| compound | system | theory | remark | detachment energy of fluorine as a free atom, with the charge state staying at +3 [eV] | F binding energy with EF at the valence band edge of a-InGaZnO4 (free-atom reference, positive = bound) [eV] | energy gain on capture of a free F atom (positive if bound), Fermi level at the centre of the a-InGaZnO4 gap [eV] | Eb(F) at EF = EC of a-InGaZnO4 (vs. free F atom, Eb > 0 means bound) [eV] |
|---|---|---|---|---|---|---|---|
| C_O + F near the interface of amorphous Al2O3 on amorphous InGaZnO4 | at a depth of 1.2 Å in amorphous InGaZnO4 from interface 1 | HSE | one site in one model; includes a wider rearrangement of the stack; a nearby site is lower; a lower state of another sort isn't counted; not checked against measurements | 5.27 | 1.11 | 2.42 | 3.73 |